Calculated properties

Solute Si atoms in intermetallic NiAl (Pm-3m, No. 221) (rich limits set by the pure elements or spontaneous vacancies, ignoring other compounds) was studied in optB86b-vdW on r²SCAN geometries (remark: the same calculation in r2SCAN missed its lab check; this route is in doubt), where its equilibrium Ea for Ni-vacancy-assisted diffusion from the ground-state site, Ni-rich equals 5.90 eV, its activation energy for Al-vacancy-mediated diffusion at equilibrium under Ni-rich conditions, referenced to the most stable site equals 2.47 eV, its activation energy for Ni-vacancy-mediated diffusion at equilibrium under Al-rich conditions, referenced to the most stable site equals 2.71 eV and its equilibrium Ea for Al-vacancy-assisted diffusion from the ground-state site, Al-rich equals 3.53 eV.